Simulation summary

Cd2MgS2Se (Imm2) was studied in PET-OMAD-S (machine-learned potential), where its G_Hill equals 15.41 GPa, its Hill-averaged Young's modulus equals 42.31 GPa, its ν_VRH equals 0.373, its longitudinal sound velocity vl (polycrystalline) equals 4.192 km/s, its isotropic aggregate VS equals 1.888 km/s and its Debye temperature (elastic) equals 216.5 K.
ordered Al2SnTe0.5S0.5 (I-4) was studied in PET-MAD-S 1.6 (machine-learned potential), where its G_Hill equals 26.72 GPa, its Hill-averaged Young's modulus equals 67.58 GPa, its C11 equals 69.15 GPa, its C12 equals 37.10 GPa, its C13 equals 35.42 GPa and its C33 equals 76.23 GPa.